First-principles data

Crystal & Symmetry & Theory & Result \\
\hline
TlFeMo$_2$O$_8$ & P$\bar{3}$m1 & r2SCAN+U & heat of formation -1.79 eV atom⁻¹ \\
Mg4Pt7Ga6 & Im-3m & r2SCAN & unscreened Drude plasma frequency ħω_p 5.03 eV; lowest plasmon frequency 16.12 eV; −ε$_1$/ε$_2$ at 633 nm 0.26; total solar absorptance of an opaque surface 38 %; fraction of daylight transmitted by a 10-nm-thick film 31 %; mean ε2 over 800–2500 nm (interband only, no Drude term) 37 \\
Ga$_3$NbZr$_4$ & No. 140 & r2SCAN & Zr 4d partial density of states at the Fermi level per eV per Zr atom 0.84; Nb 4d partial density of states at the Fermi level per eV per Nb atom 0.68; Ga 4s partial density of states at the Fermi level per eV per Ga atom 0.015; Ga 4p partial density of states at the Fermi level per eV per Ga atom 0.24 \\
ZnGa & C2/m & r2SCAN & hyperbolic spectral bandwidth Δ(ħω) 0.00 eV; mean ε2 over 800–2500 nm (interband only, no Drude term) 62 \\
Sn$_2$BiS$_4$ & No. 166 & r2SCAN+rVV10 & main component V$_{zz}$ of the EFG tensor at Bi 3.16 ×10²¹ V/m²; asymmetry parameter of the electric field gradient at Bi 0.00; abs(C$_Q$) for Bi 32.3 MHz; highest pure quadrupole resonance frequency of bismuth 5.38 MHz; main component V$_{zz}$ of the EFG tensor at Sn -1.84 ×10²¹ V/m²; asymmetry parameter of the electric field gradient at Sn 0.00 \\
Bi$_3$Y$_8$SbTe$_4$ & No. 166 & r2SCAN+rVV10 & unscreened Drude plasma frequency ħω_p 4.25 eV; lowest plasmon frequency 1.28 eV; width of the transparent region above the plasmon frequency 0.00 eV; total solar absorptance of an opaque surface 59 %; fraction of daylight transmitted by a 10-nm-thick film 48 %; hyperbolic spectral bandwidth Δ(ħω) 0.00 eV \\
TlBa$_7$B$_6$O$_{18}$ & No. 148 & HSE06 & calculated band-gap energy 0.00 eV \\
C14 Laves phase Cd$_2$Ca & - & r2SCAN & Ca 3d partial density of states at the Fermi level per eV per Ca atom 0.51; Cd 4d partial density of states at the Fermi level per eV per Cd atom 0.006 \\
KAgTeBr6 & P312 & r2SCAN+rVV10 & energy separation between the two highest valence bands 0.00 eV \\
SrRh2SnSb & P4/nmm & r2SCAN & perceptual lightness L* 76; a* (CIELAB colour) 2; CIE b* 7; C* (CIELAB color) 7 \\
SnNi$_9$Si$_2$ & No. 123 & r2SCAN & shortest Ni–Si distance 2.42 Å; distance between nearest nickel atoms 2.43 Å; shortest Ni–Sn distance 2.51 Å \\
LaBaO & No. 129 & r2SCAN+rVV10 & logarithmic volume derivative of the magnetic moment -0.29; incompressibility K 21.7 GPa \\
Pd$_7$YGe$_2$ & No. 139 & r2SCAN & optical dielectric constant (real part, 633 nm) 5.7; imaginary permittivity ε″ at 633 nm 24 \\
AlGa$_3$Zr$_3$ & No. 12 & r2SCAN & modulus of rigidity (G) 77.3 GPa; modulus of elasticity in tension 191 GPa; Poisson's coefficient ν 0.24; mass per unit volume 6.51 g/cc; incompressibility K 120 GPa; A^U 0.46 \\
NbVPd4 & Pmmm & r2SCAN & elastic tensor component C$_{44}$ 112 GPa; elastic tensor component C$_{55}$ 45.8 GPa; elastic tensor component C$_{66}$ 113 GPa \\
PdMgCe & No. 189 & r2SCAN & saturation magnetisation μ_0M_s 0.21 T; spin polarization ratio at the Fermi level 22 % \\
Sn$_4$Ni$_3$U$_3$ & No. 220 & r2SCAN & heat of formation -0.36 eV atom⁻¹ \\
Cu$_3$RhPu$_2$ & No. 166 & r2SCAN & plasma frequency 2.30 eV; rms electron group velocity at E$_F$ 2.07 ×10⁵ m/s; figure of merit ρ$_{0λ}$ 21.5 ×10⁻¹⁶ Ω m²; minimum plasma frequency 2.03 eV; largest principal value of ω$_p$ 2.43 eV; resistivity–mean free path product along the best axis 19.8 ×10⁻¹⁶ Ω m² \\
AlPd$_2$Mg$_3$Y$_3$ & No. 189 & r2SCAN & ratio of absorption cross-section to particle volume for a small sphere suspended in water at wavelengths of 400 to 700 nm 21 μm²/μm³; ratio of absorption cross-section to particle volume for a small sphere suspended in water at wavelengths of 700 to 1350 nm 5.4 μm²/μm³ \\
C16H14N2O10 & P-1 & r2SCAN+rVV10 & calculated smallest direct gap 1.75 eV \\
La(H$_2$PO$_2$)$_3$·H$_2$O & No. 2 & r2SCAN+rVV10 & incompressibility 26 GPa \\
NpCa$_3$O$_6$ & No. 148 & r2SCAN+U & heat of formation -3.32 eV atom⁻¹ \\
Chevrel-phase Mo$_3$Te$_4$ & - & r2SCAN & ratio of absorption cross-section to particle volume for a small sphere suspended in water at wavelengths of 400 to 700 nm 8.1 μm²/μm³; ratio of absorption cross-section to particle volume for a small sphere suspended in water at wavelengths of 700 to 1350 nm 5.0 μm²/μm³ \\
In$_5$Fe$_2$Sc$_4$ & No. 10 & r2SCAN & mean Bader basin volume V$_{Bader}$ of Sc 12.3 Å3; mean Bader basin volume V$_{Bader}$ of Fe 19.7 Å3; mean Bader basin volume V$_{Bader}$ of In 28.1 Å3 \\